[DFT (r2SCAN)] Ga2V2Ta in P4/mbm, no. 127: Im ε_inter at ħω = 3 eV = 15, Im ε_inter at ħω = 5 eV = 8.7
[r²SCAN+U] BaCu2F6 in C2/m: net magnetization = 0.00 μ_B/atom
[DFT (r2SCAN)] CaPdAl2 in Cmcm: volume per atom = 20.0 Å^3/atom
[DFT (r2SCAN)] Ba2RuO5 in I4mm: effective hole mass parallel to the ab plane = 3.8 m0, c-axis hole effective mass = 3.0 m0